compound  theory  remark  activation energy (E_a) relative to the adsorbed reactant state [eV]
surface reaction CH₃C(CH)C(CH₂)CH₃_ads → CH₃C(CH)C(CH)CH₃_ads + H_ads on single-crystal Ru(101̄1)  rev-vdW-DF2  this method missed its lab check  0.30